Simulation summary

α-cristobalite SiO2(101) with 4.9 single silanols per nm², C atom (in C6H19BHfN3O2; bonded to 3 H and N; one of 6 alike) of the adsorbed product of the step B-O-H* + Hf(NMe2)4 → B-O-Hf(NMe2)3* + HNMe2 (earlier: BCl3 binds at O-H and loses Cl as HCl, then H2O replaces the grafted group's Cl with OH, releasing HCl (twice)), coverage 0.61 per nm² by HSE06 ΔSCF on r²SCAN+rVV10 geometries (remark: not checked against measurements; the product may have lower forms) -> C 1s core-level shift with respect to C bound to 3 H and N in gas-phase Hf(NMe2)4 -0.23 eV
RhH(PF3)3 adsorbed on Si-terminated MnP-type RhSi(011) (axes b < a < c) by rev-vdW-DF2 -> net Bader charge of the adsorbate -0.25 e, ΔΦ_ads at an area of 1.58 nm² per adsorbate 0.04 eV, largest harmonic frequency of the adsorbed species 1339 cm^-1
reaction iPr-amd* → CH3CH(CH3)NCCH3* + CH3CH(CH3)N* on Al-terminated θ-CuAl2(001), iPr-amd: N,N'-diisopropylacetamidinate by rev-vdW-DF2 -> C-N bond length in the transition state (breaking bond) 1.96 Å, abs(ν_imag) at the TS, rigid slab 266 cm^-1, q_Bader(ads) at the TS -2.39 e, ΔZPE‡ (forward) -0.11 eV
lone Zr atom on free-standing defective graphene with a two-atom vacancy, at its adsorption site by r²SCAN+rVV10 (remark: this method missed its lab check) -> normal distance to the central plane of the 2D layer 1.11 Å
gaseous GaHF, name: fluorohydridogallium by CCSD(T)//ωB97X-D3(BJ) (remark: not checked against measurements) -> ionisation energy (vertical) 9.00 eV, adiabatic IE 7.93 eV, electron affinity (vertical) 1.38 eV, adiabatic electron affinity Eea 1.73 eV, anion vertical detachment energy 2.03 eV
gaseous SiF3(dmae)⁺, doublet, rearranged, cation of: (2-dimethylaminoethoxy)trifluorosilane by ωB97X-D3(BJ) -> zero-point energy 4.213 eV
substrate-free Hf0.5Zr0.5O2 film 5 cation layers thick, cut parallel to the (101) plane of the tetragonal P42/nmc crystal, cations ordered in alternating Hf and Zr planes, 3 HCl added to each face of the 45 Å² surface cell, Miller indices for a 3.6 × 3.6 × 5.2 Å cell by r²SCAN+rVV10 (remark: not checked against measurements; it may have no barrier to the lower form; sensitive to the arrangement of H; only metastable) -> size of the vacuum-level shift from one face to the other 0.37 eV, ionization energy shift with respect to the bare film (referenced to the bulk band edge, average of both faces) 1.09 eV
InGaZnO4 (P2/m, monoclinic), vacancy–nitrogen defect pair (V_Zn–N_O), Ga and Zn ordered in rows, charge -2, spin 1/2, on the O site with 2 Ga and 2 Zn at a mean 2.03 Å, about Cs symmetry, nucleus: Zn with 1 N at 1.95 Å and 4 O at 2.00 to 2.15 Å, 1.95 Å from the atom with the most spin by HSE06 hybrid DFT (remark: the isotropic part lacks core polarization) -> ⁶⁷Zn HFC tensor eigenvalue of least magnitude -27.8 MHz, ⁶⁷Zn HFC tensor eigenvalue of intermediate magnitude -28.9 MHz, ⁶⁷Zn A-tensor principal value (largest by magnitude) -32.2 MHz